Simulation summary

| formula | system | functional | change in outward dipole moment per cell from the initial surface to the adsorbed products [e Å] |
|---|---|---|---|
| Si(100)-(2×1):H with one H per dimer atom | etch step H(g) → H (on the site's neighbour Si), with none of the surface's bonds parted (the first reaction of H• near the Si-Si back bond of (*O)(*Si)(*SiH)SiH; O inserted in one of its back bonds), simulation box with 1.18 nm² in-plane area | r2SCAN+rVV10 | -0.04 |